{"formula": "amorphous Al–Hf–O (25 at.% Al, 12.5 at.% Hf and 62.5 at.% O)", "case": "Cu interstitial", "xc": "HSE06", "remark": "this method missed its lab check; a learned potential made the glass", "standard deviation of the site distribution of vertical levels for the +2 to +1 transition, referenced to the valence band top [eV]": 0.27, "standard deviation of the site distribution of vertical levels for the +1 to +2 transition, referenced to the valence band top [eV]": 0.58, "standard deviation of the site distribution of vertical levels for the -1 to 0 transition, referenced to the valence band top [eV]": 0.46}
{"formula": "amorphous Ge0.35Te0.65", "xc": "r²SCAN with HSE06's shift", "remark": "a learned potential made the glass; this method failed a lab check: Tauc gap, between like materials", "computed Tauc-plot optical bandgap [eV]": 0.382}
{"formula": "amorphous Fe0.66B0.34", "xc": "r2SCAN", "remark": "a learned potential made the glass", "harmonic phonon specific heat at 100 K [kJ/(kg K)]": 0.221, "harmonic phonon specific heat at 150 K [kJ/(kg K)]": 0.334, "harmonic phonon specific heat at 200 K [kJ/(kg K)]": 0.411, "harmonic phonon specific heat at 250 K [kJ/(kg K)]": 0.463, "harmonic phonon specific heat at room temperature [kJ/(kg K)]": 0.499, "harmonic phonon specific heat at 400 K [kJ/(kg K)]": 0.542}
{"formula": "amorphous Si0.51Ta0.32Al0.17O2.075", "xc": "a learned potential", "mass density (ρ) [g/cm^3]": 3.815, "atomic density (N) [atoms/nm³]": 64.191, "average cation coordination": 4.365}